Calculated properties

We ran vdW-DF-cx on monoclinic Y2GeSiO7 (Cm, No. 8) (remark: doubtful) and found that its harmonic mean of the directional hole effective masses is 3.073 m₀.
We ran DFT-r2SCAN on monoclinic YSc3AlN5 (Cm, No. 8) and found that its harmonic mean of the directional hole effective masses is 0.428 m₀.
When sinoite (disilicon dinitride oxide) (uniaxial ε_[100] = +2%, ε⊥ = 0) is calculated with DFT-PBE, the harmonic mean of the directional hole effective masses is 1.984 m₀ and the σ_uniaxial (tensile > 0) is 6.267 GPa.
When Pb2WO5 (Pnma) is calculated with revTPSS (remark: doubtful), the harmonic mean of the directional hole effective masses is 2.382 m₀.
When MgZnHgTe3 (Imm2) (+2% biaxial strain in the (001) plane) is calculated with AM05, the harmonic mean of the directional hole effective masses is 0.175 m₀, the strain energy Es is 3.461 meV per atom and the half-trace of the in-plane stress tensor (compression negative) is 0.864 GPa.
We ran PBE+D3 on ZnCd2Se2Te (P3m1) and found that its harmonic mean of the directional hole effective masses is 0.160 m₀.
When monoclinic Pb2Sn4SSe5 (Cm, No. 8) is calculated with PW91 (remark: doubtful: the gap is so narrow that the bands may be inverted), the harmonic mean of the directional hole effective masses is 0.212 m₀.
We ran optB88-vdW on hexagonal WMoS4 (P-6m2, No. 187) ((0001) biaxial strain, ε = -3%) and found that its harmonic mean of the directional hole effective masses is 0.831 m₀.
When rhombohedral Cs2SnBr3I3 (R3m, No. 160) ((11-20) biaxial strain, ε = -1%) is calculated with DFT-r2SCAN, the harmonic mean of the directional hole effective masses is 0.837 m₀, the strain energy Es is 0.665 meV per atom and the half-trace of the in-plane stress tensor (compression negative) is -0.221 GPa.
We ran GLLB-SC on tetragonal TlAlH4 (I4/mcm, No. 140) ((001) biaxial strain, ε = +1.5%) and found that its harmonic mean of the directional hole effective masses is 0.475 m₀.
When monoclinic SnSiO4 (P2, No. 3) is calculated with DFT-PBEsol (remark: doubtful), the harmonic mean of the directional hole effective masses is 5.001 m₀.
We ran PBEsol+D3(BJ) on a sheet of CdH2O2 (remark: doubtful) and found that its harmonic mean of the directional hole effective masses is 1.254 m₀.
When AsNbO4 (Pna21) (+0.8% uniaxial strain along [001]) is calculated with DFT-PBEsol (remark: doubtful), the harmonic mean of the directional hole effective masses is 5.447 m₀.
When monoclinic Pb8SSe4Te3 (Pm, No. 6) is calculated with SCAN (remark: doubtful), the harmonic mean of the directional hole effective masses is 0.137 m₀.
When α-Ga4GeO8 (C2/m) (+6.75% shear strain between [010] and [001]) is calculated with DFT (LDA), the harmonic mean of the directional hole effective masses is 2.954 m₀.
When SrO (P4/nmm) is calculated with r2SCAN+rVV10 (remark: doubtful), the harmonic mean of the directional hole effective masses is 1.470 m₀.